Simulation summary

DFT-r2SCAN predicts that interstitial Cu at the In core of the perfect 60° dislocation in InP (F-43m) (Burgers vector 1/2⟨110⟩, line along ⟨110⟩, glide plane (111), core structure: glide set, with a 5/7 ring and a single period, one defect per 16.7 Å of line) has a d_min(Cu–X) in bulk, X = any neighboring atom, charge state +1 of 2.38 Å and a Löwdin atomic charge on Cu in the bulk (q = +1) of 0.81 e.

DFT-r2SCAN gives interstitial Cu at the Al core of the 90° Shockley partial in AlAs (F-43m) (Burgers vector 1/6⟨112⟩, line along ⟨110⟩, glide plane (111), core structure: glide set, with the double-period reconstruction, one defect per 16.1 Å of line) a shortest bond length of Cu at the dislocation core in the +1 charge state of 2.39 Å, a Löwdin charge on Cu at the dislocation core in charge state +1 of 0.76 e, a core-centre distance of the minimum-energy site, charge +1 of 1.4 Å and a percentage excess in Voronoi volume, in the pristine core, at its preferred site in charge state +1 of 0.8 %.